3C-SiC (F-43m), interstitial As, charge +1, 2 unpaired electrons, no free-carrier scattering, 1e20 defects/cm³
functional: r²SCAN + T-matrix and Boltzmann transport
remark: this method missed its lab check on dopants that give free carriers; the defect's scattering is probably a little low; leaves out scattering by the defect's spin or reorientation; may not be converged in the phonon mesh
phonon thermal conductivity at 300 K including only the defect's force-constant perturbation and not its mass: 195 W m-1 K-1

wurtzite GaN, Ga-site Ag, charge -2, no free-carrier scattering, 1e20 defects/cm³, averaged over directions
functional: PBEsol (partly with r²SCAN force constants) + T-matrix and Boltzmann transport
remark: the same calculation in r2SCAN missed its lab check on dopants that give free carriers
κ_lat at 300 K with the defects modeled as pure mass disorder: 172 W m-1 K-1

monoclinic Ga2O3, Ga-site Fe, octahedral Ga site, neutral, 5 unpaired electrons, 1e20 defects/cm³, averaged over directions
functional: r²SCAN + T-matrix and Boltzmann transport
remark: this method missed its lab check; leaves out scattering by the defect's spin or reorientation; the change in the bonds probably reaches beyond the atoms calculated
κ_lat at 300 K with boundary scattering (L = 20 nm): 6.13 W m-1 K-1
κ_lat at 300 K with boundary scattering (L = 100 nm): 10.2 W m-1 K-1
κ_lat at 300 K with boundary scattering (L = 1000 nm): 15.4 W m-1 K-1

ZnInGaO4 (R3m), Ge on Zn's site, ordered model, charge +2, no free-carrier scattering, 1e20 defects/cm³, averaged over directions
functional: r²SCAN + T-matrix and Boltzmann transport
remark: this method missed its lab check on dopants that give free carriers; the defect's scattering is probably a little low; the real, disordered material conducts heat much less well
κL (300 K, defect IFC perturbation only): 20.9 W m-1 K-1

MgO (Fm-3m, no. 225), N interstitial defect, charge -1, no free-carrier scattering, 1e20 defects/cm³
functional: PBEsol (partly with r²SCAN force constants) + T-matrix and Boltzmann transport
remark: the same calculation in r2SCAN missed its lab check on dopants that give free carriers; the defect's scattering is probably a little low; rough, as an atom is too loosely held to be harmonic
phonon thermal conductivity at 300 K including only the defect's force-constant perturbation and not its mass: 32.7 W m-1 K-1

wurtzite ZnO, Zn-site Ga, charge +1, no free-carrier scattering, averaged over directions
functional: r²SCAN + T-matrix and Boltzmann transport
remark: this method missed its lab check on dopants that give free carriers; the defect's scattering is probably a little low
κph (T = 300 K, n_def = 1 × 10¹⁷ cm⁻³): 48.1 W m-1 K-1
lattice thermal conductivity at 300 K for a defect concentration of 1 × 10¹⁸ cm⁻³: 48.0 W m-1 K-1
phononic thermal conductivity at 300 K with 1 × 10¹⁹ defects per cubic centimetre: 47.6 W m-1 K-1
300 K lattice thermal conductivity at a defect density of 1E20 cm-3: 44.1 W m-1 K-1
phonon heat conductivity for 1 × 10²¹ defects per cubic centimeter at 300 K: 28.7 W m-1 K-1

zinc-blende GaAs (F-43m), Co on Ga's site, charge -1, 3 unpaired electrons, no free-carrier scattering, 1e20 defects/cm³
functional: r²SCAN + T-matrix and Boltzmann transport
remark: this method missed its lab check on dopants that give free carriers; the defect's scattering is probably a little low; leaves out scattering by the defect's spin or reorientation; the change in the bonds probably reaches beyond the atoms calculated
κL (300 K, defect IFC perturbation only): 38.5 W m-1 K-1

BN (F-43m), interstitial H, charge -1, no free-carrier scattering
functional: HSE06 (partly with r²SCAN force constants) + T-matrix and Boltzmann transport
remark: the same calculation in r2SCAN missed its lab check on dopants that give free carriers; the defect's scattering is probably a little low
κph (T = 300 K, n_def = 1 × 10¹⁷ cm⁻³): 903 W m-1 K-1
lattice thermal conductivity at 300 K for a defect concentration of 1 × 10¹⁸ cm⁻³: 889 W m-1 K-1
phononic thermal conductivity at 300 K with 1 × 10¹⁹ defects per cubic centimetre: 781 W m-1 K-1
300 K lattice thermal conductivity at a defect density of 1E20 cm-3: 472 W m-1 K-1
phonon heat conductivity for 1 × 10²¹ defects per cubic centimeter at 300 K: 214 W m-1 K-1